Simulation summary

Calculations on Cs2SrNiF6 in No. 225 with r2SCAN+U yield an energy above the hull (EAH) of 12 meV/atom and a volumetric mass density of 4.98 g/cc.

Calculations on Hf3WFe8 in R3m with r2SCAN meta-GGA yield a stiffness coefficient c11 of 312 GPa, a stiffness coefficient c12 of 107 GPa, a stiffness coefficient c13 of 95.4 GPa, a stiffness coefficient c33 of 321 GPa, a stiffness coefficient c44 of 94.5 GPa and a stiffness coefficient c14 of -12.8 GPa.